3C-silicon carbide in F-43m, silicon-site gold, 3C polytype, charge 0, spin 3/2, about Td symmetry, nucleus: Si with 4 C at 1.89 Å, 5.34 Å from the atom with the most spin, mean of 12 alike / DD-PBE0 on HSE06 geometries (remark: the isotropic part lacks core polarization) / isotropic ²⁹Si hyperfine coupling a 0.45 MHz / axial ²⁹Si hyperfine coupling b (A∥ = a + 2b) -0.04 MHz
diamond cubic silicon in Fd-3m, substitutional gallium next to substitutional selenium, charge 0, spin 1/2, about C3v symmetry, nucleus: Si with 4 Si at 2.36 Å, 5.83 Å from the atom with the most spin, mean of 6 alike / r2SCAN on HSE06 geometries (remark: probably depends on the cell's size; the isotropic part lacks core polarization) / isotropic ²⁹Si hyperfine coupling a -18.8 MHz / axial ²⁹Si hyperfine coupling b (A∥ = a + 2b) -0.54 MHz